DFT results

Crystal & Space group & Case & Theory & Remark & Result \\
\hline
gas-phase reaction Si(CH3)3(OC(CH3)(CHC(CH3)(O))) → Si(CH2)(CH3)(OC(CH3)(CHC(CH3)(O))) + CH4 & - & - & ωB97M-V//PBE0-D3(BJ) & not checked against measurements & ΔH$_r$(T = 298 K) 140.3 kJ/mol \\
the Σ13 (111) twist grain boundary in diamond-cubic Si & - & - & HSE & from thin grains and few k-points, so it can be tenths of an eV off & calculated E$_{gap}$ 1.43 eV; highest occupied level relative to the bulk valence band maximum -0.11 eV; E$_{LUL}$ − E$_{CBM}$,bulk 0.18 eV \\
amorphous indium-gallium oxide (3:1 In:Ga) & - & O atom (bonded to 3 In; 3.23 Å from the defect) at an O vacancy (charge 0; the missing O was bonded to 1 In and 2 Ga; nearest metals Ga at 1.5 Å, In at 1.9 Å, Ga at 2.4 Å, Ga at 2.7 Å and Ga at 3.5 Å) & r²SCAN & such values missed their lab check; a learned potential made the glass & C_Q(¹⁷O) 5.80 MHz; quadrupolar asymmetry parameter η$_Q$ 0.32 \\
porous organosilicate glass (SiCOH) with two methyl groups to three Si (modelled as Si27C18O45H54) & - & reaction Si-CH3 + HCl → Si-Cl + CH4 of one molecule with one Si-CH3 bond, at one 1.83 Å bond picked as typical, with the attacked Si bonded to 3 O and 1 C, and the leaving C to 3 H and 1 Si at angles of 110°, 110° and 112° to the bond, before the molecule comes & r2SCAN+rVV10 & the glass is a bond-switching model & partial charge of the attacked silicon from Bader analysis 3.16 e; q$_{Bader}$(leaving C) -0.74 e \\
an extra La atom in amorphous SiOₓ with x = 1.5 & - & charge +2, mean over cells' lowest sites & r²SCAN & the glass is a bond-switching model & total magnetisation 1 Bohr magnetons \\
breaking of the Ga–O bond in the Ga$_2$O$_3$ model compound Ga(OH)$_2$(H$_2$O)-OGa(OH)$_2$(H$_2$O) by the HO$_2$⁻ ion (its O–O bond remaining unbroken) under aqueous conditions & - & microsolvated by 3 extra waters, 1 mol/L etchant, metal binds the entering ligand first & PBE0-D3(BJ)/SMD//B3LYP-D4 & this method missed its lab check; includes the metal's uptake of water; the metal may hold too few waters; forms with a further bridge, which can be much lower, were left out & ΔG of INT3 vs. separated reactants (bond intact, new ligand other than H2O on the metal, 25 °C) -54.6 kJ/mol; ΔG$_{TS4}$ relative to the sum of the isolated reactants (Ga-O scission, T = 25 °C) -15.6 kJ/mol; relative Gibbs energy of the post-reaction complex (25 °C, separated reactants as zero) -37.1 kJ/mol \\
sinoite (disilicon dinitride oxide) & - & complex of O on the N site and a missing N atom (O$_\text{N}$–v$_\text{N}$), charge -1, spin 1/2, about C1 symmetry, nucleus: Si with 1 O at 1.70 Å, 1 N at 1.88 Å and 2 Si at 2.25 to 2.36 Å, with the most spin & HSE & the isotropic part lacks core polarization & ²⁹Si principal hyperfine coupling constant (smallest in magnitude) -432 MHz; ²⁹Si principal hyperfine coupling constant (intermediate in magnitude) -442 MHz; ²⁹Si HF tensor principal value A$_{ii}$ (largest in magnitude) -511 MHz \\
the gas-phase dissociation H2CS⁻ → CH2⁻ + S & - & - & ωB97M-V//ωB97X-D3(BJ) & not checked against measurements & ΔE of dissociation at 0 K 5.53 eV \\
the gas-phase dissociation Pt(OAc) → Pt + OAc & - & - & PBE0-D3(BJ)//ωB97X-D3(BJ) & not checked against measurements; a ground state's spin is unsure & bond cleavage energy at 0 K 2.84 eV \\
amorphous indium-gallium oxide (1:1 In:Ga) & - & O atom (neighbours In at 2.12 Å (which has 4 O), In at 2.19 Å (5 O), In at 2.27 Å (7 O), In at 2.28 Å (5 O); 2.64 Å from the defect) at an O vacancy (charge +1; the missing O was bonded to 2 In and 1 Ga; nearest metals Ga at 2.0 Å, In at 2.1 Å, In at 2.2 Å, Ga at 3.7 Å and In at 3.7 Å) & LAK on r2SCAN geometries & a learned potential made the glass; this form is never the stable one in HSE06 & s-orbital spin population in the atom's PAW sphere 0.008 electrons; p contribution to the atom's net spin in its projector augmented-wave (PAW) sphere 0.066 electrons \\
beta-silicon nitride & - & complex of Si on the N site and a missing N atom (Si$_\text{N}$–v$_\text{N}$), 3-fold Si-coordinated N site (mean distance 1.73 Å) and 3-fold Si-coordinated N site (mean distance 1.74 Å), total magnetic moment 1 μB for q = +1 and 0 μB for q = 0, metastable configuration for q = 0 & HSE & - & E(+1/0) - E$_{VBM}$ 1.99 eV; E$_{CBM}$ - E(+1/0) 3.78 eV \\
monoclinic (P21/c) HfO2 with Lu on 18.8% of the cation sites and compensating vacancies on 4.69% of the O sites & - & stress-free, one quasi-random Hf26Lu6O61 cell & HSE & not checked against measurements & calculated band-gap energy (counting any defect levels) 5.26 eV \\
gas-phase dissociative electron attachment e⁻ + MoO2(Me-amd)2 → MoO2(Me-amd)⁻ + Me-amd & - & Me-amd: N,N'-dimethylacetamidinato & B2GP-PLYP-D3(BJ)//ωB97X-D3(BJ) & not checked against measurements & reaction threshold energy from thermochemistry at 0 K 2.28 eV \\
ruthenium (10$\bar{1}$1) surface with adsorbed CH$_3$O & - & surface cell area 0.93 nm² & RPBE//rev-vdW-DF2 & lies above a mixture of thinner and denser layers in rev-vdW-DF2 & adsorbate formation energy, averaged over all adsorbates at 11.9/nm², with respect to CH$_4$(g), H$_2$O(g) and H$_2$(g) 2.31 eV \\
monoclinic HfO2 & P21/c & S on O's site, in its lowest form at each charge & DD-r2SCAN & not checked against measurements & relaxation volume in charge state 0 2.8 Å^3; slope of the defect formation energy versus biaxial strain in the (001) plane (tensile positive) for charge state 0 -290 meV/%; strain derivative of the defect formation energy under uniaxial tension along [100], charge state 0 -6 meV/% \\
RP Ba$_3$Hf$_2$O$_7$ & - & I4/mmm, stress-free & GGA-PBEsol & not checked against measurements & lowest zone-centre optical mode frequency (24-atom cell, LO–TO splitting neglected) 34 cm-1; maximum zone-center optical frequency ω$_{max}$ for the 24-atom cell excluding LO-TO splitting 805 cm-1 \\
Zn-Zr co-doped h-BN-like AlN (8.33% Zn, 8.33% Zr of cation sites), constrained to be planar & - & zero stress, one Al$_{40}$Zn$_4$Zr$_4$N$_{48}$ special quasirandom structure (SQS) & GGA-PBEsol & not checked against measurements & a 3.347 Å; lattice constant c 4.265 Å \\
monoclinic IGZO & P2/m, monoclinic & complex of a missing Ga atom and a missing O atom (v$_\text{Ga}$–v$_\text{O}$), cation-ordered cell, O site with 2 Ga + 2 Zn neighbours and average bond length 1.99 Å, M = 2 μB at charge +1, M = 1 μB at charge 0 & HISS & one charge is never the lowest (negative U); such barriers missed their lab check, and real ones can be far lower & activation barrier for capture of an electron at charge +1, Marcus model 0.32 eV; Marcus barrier for hole capture in charge state 0 0.00 eV \\
Ir(PF3)2 adsorbed on Al/Ir-terminated IrAl(110) & - & - & rev-vdW-DF2 & - & shortest Ir–Al bond length between adsorbate and surface 2.44 Å; shortest Ir(adsorbate)–Ir(surface) bond length 2.82 Å; intra-adsorbate Ir–P bond length 2.20 Å; intra-adsorbate F–P bond length 1.58 Å \\
amorphous In-Ga-Zn oxide (In:Ga:Zn = 1:3:6) & - & In atom (neighbours O at 2.06, 2.09, 2.15, 2.15 and 2.20 Å; nearest metal Zn at 2.97 Å; 5.11 Å from the defect) at an O vacancy holding one H (charge 0; as H on metal; the missing O was bonded to 1 In, 2 Ga and 1 Zn; nearest metals Ga at 1.7 Å, Ga at 1.9 Å, Zn at 1.9 Å, In at 2.6 Å and Ga at 3.2 Å) & r²SCAN & a learned potential made the glass; this form is never the stable one in HSE06 & s-orbital spin population in the atom's PAW sphere 0.003 electrons; p contribution to the atom's net spin in its projector augmented-wave (PAW) sphere 0.002 electrons; on-site d spin population (PAW sphere) 0.001 electrons \\
C$_2$H$_5$-covered Al-terminated Al$_3$Ta(110) & - & surface cell area 1.4 nm² & rev-vdW-DF2 & not checked against measurements & E$_f$ per adsorbate at 0.7 nm⁻² (average, referenced to CH$_4$(g) and H$_2$(g)) 1.00 eV; E$_f$ per adsorbate at 2.2 nm⁻² (average, referenced to CH$_4$(g) and H$_2$(g)) 1.03 eV; E$_f$ per adsorbate at 2.9 nm⁻² (average, referenced to CH$_4$(g) and H$_2$(g)) 1.04 eV; E$_f$ per adsorbate at 4.3 nm⁻² (average, referenced to CH$_4$(g) and H$_2$(g)) 1.06 eV; E$_f$ per adsorbate at 5.0 nm⁻² (average, referenced to CH$_4$(g) and H$_2$(g)) 1.11 eV; E$_f$ per adsorbate at 5.7 nm⁻² (average, referenced to CH$_4$(g) and H$_2$(g)) 1.19 eV \\
wet-chemical Si-H bond oxidation by aqueous H$_2$O$_2$ in a Si(GeH$_3$)(OH)$_2$-H cluster representing SiGe & - & 1 M etchant, +3 explicit H2O, multi-step oxidation & PBE0-D3(BJ)/SMD//B3LYP-D4 & this method missed its lab check; the change with temperature is unreliable & log10 of the reaction rate per bond in 1/s from the Eyring equation at 80 °C with 1 M etchant -3.9 \\
the aqueous equilibrium [AuCl3(H2O)] ⇌ [AuCl3(OH)]⁻ + H⁺ & - & - & r2SCAN-D4/SMD//B3LYP-D4 with no outer waters and a literature proton hydration energy & the same calculation in ωB97M-V/SMD missed its lab check; the method's mean absolute error on like measurements is 4.0 log units & acid ionization constant (pK_a) at 25 °C -3.8 \\
H$_2$O$_2$ adsorption on isolated single-layer h-BN without a substrate & - & molecular adsorption, coverage 0.74 nm⁻² & r2SCAN+rVV10 & - & adsorbate net charge from Bader analysis -0.02 e; change in vacuum level on adsorption 0.28 eV \\
gas-phase reaction GeCl3(NEtMe) → GeCl3(NHMe) + C2H4 & - & - & transition-state theory on PBE0-D3(BJ) & not checked against measurements & log10(k∞/s⁻¹) at 200 °C -18.5; log10(k∞/s⁻¹) at 300 °C -12.9; log10(k∞/s⁻¹) at 400 °C -9.0 \\
oxygen vacancy (V_O) in amorphous indium gallium zinc oxide with In:Ga:Zn = 10:1:1 & - & sample #2 (177 atoms), Fermi level at the CBM, relative to ½O$_2$ & HSE06 (relaxed in HSE06) & a learned potential made the glass; not checked against measurements & combined formation (lowest) and long-range migration energy, E$_f$ + E$_b$, in the +2 charge state 2.46 eV \\
gas-phase dissociative ionization e⁻ + HfCpF3 → HfF3⁺ + Cp + 2 e⁻ & - & - & r2SCAN-D4//ωB97X-D3(BJ) & not checked against measurements & reaction threshold energy from thermochemistry at 0 K 12.24 eV \\
the gas-phase dissociative electron attachment e⁻ + MoOBr2 → MoBr2⁻ + O & - & - & B2GP-PLYP-D3(BJ)//ωB97X-D3(BJ) & not checked against measurements & reaction threshold energy from thermochemistry at 0 K 4.33 eV \\
amorphous SiO2 with 4.1 OH per nm² & - & reaction O-H* + SiH2I2 → O-SiHI2* + H2, 1.45 nm² cell & ωB97M-V//r2SCAN+rVV10 & r2SCAN+rVV10 missed its lab check on barriers; one patch of a glass that a learned potential made; the slab has a lower form & surface reaction barrier starting from the adsorbed state 1.58 eV; saddle-point energy relative to the isolated reactants 0.84 eV \\
iron–strontium neutral-atom pair in isolation & - & lowest electronic state found, relative to the separated-atom limit & scalar-relativistic Hartree-Fock & not checked against measurements & pair interaction energy at an interatomic distance of 0.6 Å 912.6 eV; pair interaction energy at an interatomic distance of 0.7 Å 536.0 eV; pair interaction energy at an interatomic distance of 0.8 Å 309.3 eV; pair interaction energy at an interatomic distance of 0.9 Å 182.9 eV; pair interaction energy at an interatomic distance of 1 Å 113.4 eV; pair interaction energy at an interatomic distance of 1.1 Å 73.52 eV \\
Co on W's site beside an adatom of H in free-standing monolayer 2H-WS2 & - & - & HSE & a hybrid suits the metal reservoir poorly; not checked against measurements & formation energy when neutral (from hcp Co, H2 gas and bcc W) 3.96 eV \\
amorphous In$_2$O$_3$ & - & In atom (bonded to 6 O at 2.14 to 2.32 Å), melt-quench model no. 2, without defects & r²SCAN & such values missed their lab check, which had only other elements; a learned potential made the glass; the sign means little, as η is near 1 & C_Q(¹¹⁵In) 109 MHz; quadrupolar asymmetry parameter η$_Q$ 0.91 \\